First-principles data

intermetallic Co4Cu5Ni (space group P2/m), under uniaxial strain of +1.6% in the [100] direction
functional: PET-OMat-S (machine-learned potential)
atomic volume: 11 Å³/atom

simple cubic antimony
functional: GGA-PBEsol
bulk modulus B: 63 GPa
expt.: Sb (R-3m): bulk modulus 36.9 GPa (piston displacement)